First-principles data

crystal & symmetry & system & theory & result \\
\hline
orthorhombic ordered Hg$_{0.25}$Zn$_{0.75}$Te & Amm2, orthorhombic & uniaxial [010] strain of -3%, laterally clamped & PET-MAD-S 1.6 (machine-learned potential) & E$_{strain}$ 6.847 meV atom⁻¹; uniaxial stress σ (positive in tension) -2.458 GPa \\
In4N3As & Amm2 & -2% biaxial strain in the (010) plane & GFN1-xTB (tight binding) & E$_{strain}$ 4.307 meV atom⁻¹; average in-plane normal stress (+ tensile, − compressive) -1.758 GPa \\
monoclinic ordered Sn$_{0.1}$Si$_{0.4}$Ge$_{0.5}$ & Cm, monoclinic & uniaxial [001] strain of -3%, laterally clamped & SevenNet-0 (machine-learned potential) & E$_{strain}$ 7.055 meV atom⁻¹; uniaxial stress σ (positive in tension) -3.369 GPa \\
TiPtSi & Pnma & -1% biaxial strain in the (010) plane & PET-MAD-S 1.6 (machine-learned potential) & E$_{strain}$ 2.699 meV atom⁻¹; average in-plane normal stress (+ tensile, − compressive) -3.064 GPa \\
W2MoO9 & Cmmm & +2.25% shear strain between [010] and [100] & PET-OMAD-S (machine-learned potential) & E$_{strain}$ 3.268 meV atom⁻¹; shear stress 3.081 GPa \\
trigonal magnesium germanium nitride & P3m1, trigonal & -1.6% axial strain in the [0001] direction & r2SCAN+D3(BJ) & E$_{strain}$ 2.678 meV atom⁻¹; uniaxial stress σ (positive in tension) -4.323 GPa \\
shandite Sn$_2$Co$_3$S$_2$ & - & under biaxial strain of -0.5% in the (0001) plane & MACE-MPA-0 (machine-learned potential) & E$_{strain}$ 0.545 meV atom⁻¹; average in-plane normal stress (+ tensile, − compressive) -1.137 GPa \\
TaNbAsP & Imm2 & -3.6% biaxial strain in the (010) plane & PET-OMAD-S (machine-learned potential) & E$_{strain}$ 34.87 meV atom⁻¹; average in-plane normal stress (+ tensile, − compressive) -9.980 GPa \\
trigonal ordered Hf$_{0.5}$Zr$_{0.5}$Mo$_2$N$_3$ & P3m1, trigonal & under biaxial strain of +0.8% in the (0001) plane & PET-OMat-S (machine-learned potential) & E$_{strain}$ 1.759 meV atom⁻¹; average in-plane normal stress (+ tensile, − compressive) 3.201 GPa \\
NaLiNb2O6 & R3 & -1.5% uniaxial strain along [0001] & SevenNet-0 (machine-learned potential) & E$_{strain}$ 1.232 meV atom⁻¹; uniaxial stress σ (positive in tension) -2.162 GPa \\
monoclinic ordered Hf$_{0.5}$Zr$_{0.5}$O$_2$ & Pc, monoclinic & under biaxial strain of -1.5% in the (001) plane & rVV10 & E$_{strain}$ 7.668 meV atom⁻¹; average in-plane normal stress (+ tensile, − compressive) -6.778 GPa \\
HfZr3N4 & P-6m2 & -2.25% biaxial strain in the (0001) plane & DFT-PBEsol & E$_{strain}$ 23.34 meV atom⁻¹; average in-plane normal stress (+ tensile, − compressive) -14.09 GPa \\